formula	symmetry	system	method	result	lab value
silicon(IV) selenide	Ibam	constrained to the SiS<sub>2</sub> lattice	rVV10	calculated energy gap 0.91 eV	unstrained SiSe2 (phase not stated): band gap = 2.4 eV
barium zinc oxide	Cmcm	pressure: 5 GPa	r2SCAN meta-GGA	unit-cell edge length a 3.432 Å; unit cell dimension b 11.85 Å; cell length c 5.842 Å; ρ<sub>calc</sub> 6.564 g/cm3; average nearest-neighbour interatomic distance 2.149 Å; shortest bond length from Ba to its first coordination sphere 2.709 Å	-
Ga<sub>2</sub>Al<sub>3</sub>NPAs<sub>3</sub>	Cm	-	HSE06 hybrid DFT	formation energy per atom -0.49 eV/atom	-
Au<sub>2</sub>Pd<sub>3</sub>Ca	P6/mmm	-	r2SCAN meta-GGA	V/N 18.9 Å3/atom	-